Simulation summary

Within LDA, rocksalt lithium chloride ((110) in-plane biaxial strain of -1.5%) is found to have an E(ε) − E(0) of 2.007 meV atom⁻¹ and a mean biaxial stress (tension positive) of -1.419 GPa. wurtzite AlN in P63mc (-3% uniaxial strain along [1-100]) was studied in MEAM (force field), where its E(ε) − E(0) equals 4.384 meV atom⁻¹ and its σ (uniaxial, tension positive) equals -3.786 GPa.